Calculated properties

* Ac3ThBi4 (space group C2/m): DFT-r2SCAN density ρ 9.32 g cm⁻³, energy above the convex hull of competing phases -5 meV per atom, E_coh per atom 4.37 eV atom⁻¹, density of states at the Fermi level 0.32 per eV per atom
* MnRuSn (space group P4/nmm): DFT-r2SCAN density ρ 8.36 g cm⁻³, energy above the convex hull of competing phases 33 meV per atom, E_coh per atom 4.40 eV atom⁻¹, density of states at the Fermi level 0.28 per eV per atom
* triclinic Na₂Cu₃Se₄O₁₂ (space group P1̄): r2SCAN+U density ρ 3.67 g cm⁻³, energy above the convex hull of competing phases 33 meV per atom
* MgCuSn (space group F-43m): DFT-r2SCAN density ρ 5.82 g cm⁻³, energy above the convex hull of competing phases -33 meV per atom, E_coh per atom 3.14 eV atom⁻¹, density of states at the Fermi level 0.33 per eV per atom
* Rb2ThSe3 (space group C2/m): r2SCAN+rVV10 density ρ 5.16 g cm⁻³, energy above the convex hull of competing phases -88 meV per atom, E_coh per atom 4.51 eV atom⁻¹
* tetragonal Ga₂AuLiTe₄ (space group I4̄): r2SCAN+rVV10 density ρ 6.04 g cm⁻³, energy above the convex hull of competing phases 24 meV per atom, E_coh per atom 3.16 eV atom⁻¹
* trigonal Nb₂ZrTe₆ (space group P3̄1m): r2SCAN+D4 density ρ 6.72 g cm⁻³, energy above the convex hull of competing phases 47 meV per atom, density of states at the Fermi level 0.54 per eV per atom
* monoclinic YAl₃B₃O₁₂H₃ (space group Cc): r2SCAN+rVV10 density ρ 3.58 g cm⁻³, energy above the convex hull of competing phases 32 meV per atom, E_coh per atom 6.18 eV atom⁻¹
* monoclinic NdNOF₄ (space group P2₁/m): r2SCANh density ρ 4.40 g cm⁻³, energy above the convex hull of competing phases 29 meV per atom
* rhombohedral molybdenum(III) fluoride (MoF₃) (space group R3̄c): r2SCAN+U density ρ 4.48 g cm⁻³, energy above the convex hull of competing phases -287 meV per atom; vs expt.: density = 4.64 g/cm³ (hexagonal, 298 K)
* TiBe2 (space group P6/mmm), no spin: DFT-r2SCAN density ρ 3.21 g cm⁻³, E_coh per atom 4.26 eV atom⁻¹, density of states at the Fermi level 0.586 per eV per atom; vs expt.: TiBe2 (Fd-3m): density = 3.262 g/cm³ (X-ray density)
* Ti3O2 (space group R-3c): DFT-r2SCAN density ρ 5.25 g cm⁻³, energy above the convex hull of competing phases 55 meV per atom, E_coh per atom 6.21 eV atom⁻¹, density of states at the Fermi level 0.25 per eV per atom